{"formula": "CsNiGe2Te6", "sg": "No. 149", "xc": "r2SCAN+rVV10", "volume [Å³/atom]": 35.6}
{"formula": "NaBa2ReO6", "sg": "Fm-3m", "xc": "HSE06 hybrid DFT", "calculated least direct gap [eV]": 3.35, "calculated band gap with spin-orbit coupling [eV]": 3.27}
{"formula": "Au4HgSb12", "sg": "No. 204", "case": "slab: large", "xc": "RPBE", "adsorption energy of OH by RPBE [eV]": 0.27, "adsorption energy of OOH by RPBE [eV]": 3.68, "adsorption energy of OH less that of OOH by RPBE [eV]": -3.41}
{"formula": "ordered Cd0.5Zn0.5Te", "sg": "No. 33", "xc": "HSE06+D3", "volume [Å³/atom]": 30.4}
{"formula": "AcCdSbSe", "sg": "Pmmn", "case": "(103) surface", "xc": "r2SCAN+rVV10", "surface energy [J/m2]": 0.69}
{"formula": "NaRu5Zn2Al2As", "sg": "No. 129", "xc": "r2SCAN meta-GGA", "remark": "the magnetic order is undecided", "net moment [μB/atom]": 0.00}
{"formula": "Ga16Al15Si2As31", "sg": "Cm", "xc": "r2SCANh", "calculated band gap with spin-orbit coupling [eV]": 1.64, "density [g/cm³]": 4.47, "energy above competing phases [meV/atom]": 19}
{"formula": "K3LiMo6Se8", "sg": "No. 2", "case": "neutral Se vacancy (VSe), selenium-rich environment", "xc": "r2SCANh", "defect formation energy [eV]": 3.66}
{"formula": "Bi16TiSi11O47(O2)", "sg": "No. 1", "xc": "HSE06 hybrid DFT", "calculated band gap [eV]": 5.10}
{"formula": "CdCl2", "sg": "P-3m1", "xc": "r2SCAN+rVV10", "hole self-trapping energy [eV]": 0.55, "depth of the self-trapped hole's level [eV]": 2.13}
{"formula": "CdIn2SnP4", "sg": "I-4", "xc": "r2SCAN+rVV10", "volume [Å³/atom]": 25.3}
{"formula": "KSbO3", "sg": "No. 148", "xc": "rev-vdW-DF2", "net moment [μB/atom]": 0.00}